Calculated properties

According to HSE06 ΔSCF on r2SCAN geometries, the Mg-Ta pair (Mg_Zr–Ta_Zr) in monoclinic ZrO₂ (charge -1, atom: Ta with 7 O at 1.95 to 2.26 Å, part of the defect) (remark: such values missed their lab check, which had only other elements; the frozen core may make Ta's shifts 10 to 20% too large) has a Ta 4f BE shift referenced to the tantalum-on-zirconium defect with charge +1 of -0.52 eV.